Simulation summary

formula & space group & system & theory & remark & result & lab value \\
\hline
WIrO6 & Fm-3m & Nb substituting for W, 1 in 4 & r²SCAN+rVV10 & - & near-Fermi-level density of states (DOS, window half-width ≈ 0.4 eV) 0.492 states/eV per atom & - \\
isoferroplatinum (FePt$_{3}$) & - & Pb substitutional on Pt (Pb$_{\mathrm{Pt}}$), on 1 of 24 sublattice sites & PBEsol+DMFT & not the ground state & largest screened d-shell local moment in the paramagnetic phase 2.923 μB; largest instantaneous d-electron local moment 3.058 μB & - \\
tetragonal AgInS$_{2}$ & - & Ir substitutional on In (Ir$_{\mathrm{In}}$), on 1 of 8 sublattice sites & PBEsol & doubtful: the moment doesn't fit the electron count, so bands are partly filled on this k-mesh & net spin magnetic moment per cell 0.889 μB; highest spin magnetic moment among all atomic sites 0.340 μB & - \\
Ge$_{2}$Si$_{3}$ & Cm, no. 8 & neutral Ge vacancy (V$_{\mathrm{Ge}}$) (site 4 of 4), 30-atom supercell, Ge-rich conditions & r²SCAN & - & defect formation energy 3.29 eV & - \\
Ga5Al3N6As2 & P3m1 & - & r²SCAN & - & unit-cell edge length a 3.338 Å; unit cell dimension c 22.33 Å & - \\
AlB2-type ScB$_{2}$ & - & Ca substitutional on Sc (Ca$_{\mathrm{Sc}}$), on 1 of 8 sublattice sites & r²SCAN & - & unit-cell edge length a 3.159 Å; unit cell dimension c 3.576 Å; average nearest-neighbor distance at the 12-coordinate dopant site 2.601 Å; per-atom volume change ΔV/V$_{0}$ 2.488 % & - \\
barium nickel trioxide & #186 & - & r²SCANh & doubtful & calculated max. energy gap near E$_{F}$ 2.831 eV; calculated energy gap between occupied and unoccupied states 2.831 eV & - \\
Cd$_{4}$HgO$_{5}$ & I4/m, no. 87 & - & r²SCAN & - & near-Fermi-level density of states (DOS, window half-width ≈ 0.2 eV) 0.139 states/eV per atom & - \\
HfFe6Sn6 & P6/mmm & (10-11) surface, 4.1 Å film & MACE-MPA-0 (machine-learned potential) & not the ground state & surface energy 0.99 J m⁻² & - \\
Hf$_{3}$TiTe$_{8}$ & R-3m, no. 166 & isolated sheet, layer count 3 & MS-B86bl & - & electron work function 4.78 eV & - \\
Pt$_{2}$AgIrCu$_{4}$Al$_{12}$ & Cm, no. 8 & - & BEEF-vdW & - & near-Fermi-level density of states (DOS, window half-width ≈ 0.4 eV) 0.203 states/eV per atom & - \\
trirutile ZnTa$_{2}$O$_{6}$ & - & Te substitutional on Ta (Te$_{\mathrm{Ta}}$), on 1 of 8 sublattice sites & HSE06 & doubtful: a missing or small moment may come from starting with too little spin, or none & calculated max. energy gap near E$_{F}$ 2.331 eV; calculated energy gap between occupied and unoccupied states 0.000 eV; net spin magnetic moment per cell 0.000 μB; highest spin magnetic moment among all atomic sites 0.000 μB & undoped ZnTa2O6 (Pbcn): band gap = 4.36 eV \\